| Compound | Space group | System | Theory | Remark | Largest on-site spin moment [μ_B] |
|---|---|---|---|---|---|
| LuH2O2Cl | Pnma, No. 62 | P_O defect (site 1 of 2), substituted fraction x = 1/16 | DD-RSH-CAM | doubtful: the result may have an error that comes from the set-up or the analysis | 0.107 |